DFT results

When gaseous AlCl3(NH3) (name: amminetrichloroaluminium) is calculated with ωB97M-V//ωB97X-D3(BJ), the H 1s share of the extra electron's orbital in the relaxed anion is 15 %, the Al 3p share of the extra electron's orbital in the relaxed anion is 12 %, the N 2s share of the extra electron's orbital in the relaxed anion is 11 %, the share of the extra electron's orbital in the relaxed anion that lies outside the free atoms' occupied shells is 56 % and the root-mean-square radius of the extra electron's orbital in the relaxed anion is 3.1 Å.

We ran ωB97M-V//ωB97X-D3(BJ) on gaseous HfF4(AsH3) (name: (arsine)tetrafluorohafnium) and found that its H 1s share of the extra electron's orbital in the relaxed anion is 27 %, its Hf 5d share of the extra electron's orbital in the relaxed anion is 25 %, its As 4p share of the extra electron's orbital in the relaxed anion is 17 %, its Hf 6s share of the extra electron's orbital in the relaxed anion is 10 %, its share of the extra electron's orbital in the relaxed anion that lies outside the free atoms' occupied shells is 14 % and its root-mean-square radius of the extra electron's orbital in the relaxed anion is 2.4 Å.